| formula | symmetry | system | theory | remark | result |
|---|---|---|---|---|---|
| WSSe | - | atomically thin sheet, uniaxial ε = +2% along the shortest lattice translation | PET-OMat-S+D3(BJ) (machine-learned potential) | - | strain energy 4.326 meV/atom; uniaxial stress (tension positive) 2.268 N/m |
| H2CdGeO4 | Pm | - | DFT (PBE) | - | electron effective mass m* 0.26 m_e |
| Mg2Na4SeS3 | Fmm2 | +1.5% [010] uniaxial strain | DFT (PBEsol) | without LO-TO splitting | highest phonon wavenumber at q = 0 (without LO–TO splitting) 325 cm^-1 |
| Ni2FeMn | I-4m2 | - | PET-OMat-S (machine-learned potential) | - | E_form -0.01 eV/atom |
| Ta2VO6 | P42/mnm | spins alternating (001) planes | r²SCAN0 | - | magnetic moment per atom 0.00 Bohr magnetons per atom |
| Pb3Ge7C2 | Cm | - | rSCAN | doubtful: it includes the strain energy of another functional's geometry | E_form 0.59 eV/atom |
| Ga7Te10 | R32 | -1.2% uniaxial strain along [1-100] | r2SCAN meta-GGA | - | strain energy 0.576 meV/atom; uniaxial tensile stress (negative in compression) -0.408 GPa |
| zinc-blende SiSn | - | - | PW91 | - | aggregate compressional wave velocity VP 5.055 km s⁻¹; transverse elastic wave velocity in the polycrystal 2.991 km s⁻¹; elastic Debye temperature θD 323.5 K |
| Ba2SrCaTi4O12 | I4/mmm | +2% biaxial strain in the (110) plane, other dimensions held | PBE0 | - | calculated Eg^dir 4.028 eV |
| In3P2As | P3m1 | - | PBE0@PBE | - | calculated Eg^dir 1.739 eV |
| As3Se2S | P-3m1 | at 5 GPa | DFT (PBEsol) | - | average volume per atom 18.6 Å³/atom |
| Sn2FeMn5 | Amm2 | under an applied pressure of 5 GPa | DFT (PBEsol) | - | magnetic moment per atom 1.19 Bohr magnetons per atom |
| Pd2FeMn | Pmmm | - | DFT (PBE) | not the ground state | average volume per atom 14.5 Å³/atom |
| SnSSe | - | sheet, on the lattice of WSSe | DFT (PBEsol) | without LO-TO splitting | highest phonon wavenumber at q = 0 (without LO–TO splitting) 276 cm^-1 |
| NiMn | Amm2 | - | r2SCAN meta-GGA | doubtful: the average over energy may be far from the value at the Fermi level itself, and can even change the other way | electronic density of states near the Fermi level (within about 0.4 eV) 0.880 states/eV per atom |
| Ni2Ge | P63/mmc | -1% biaxial strain in the (0001) plane | DFT (PBE) | - | average volume per atom 11.8 Å³/atom |